compound  space group  functional  effective density of valence states at 300 K [per cm³]  distance to the next valence band of its spin [eV]  distance to the valence top of the other spin [eV]
Rb2Cu2CrS4  P42/mcm  r²SCAN  2.1e+19  0.00  0.54